formula; system; theory; HSE06 lattice thermal conductivity κ_lat in the c direction at 100 K from the phonon Boltzmann equation [W m-1 K-1]
tetragonal YLF; temperature: 100; HSE06; 32.22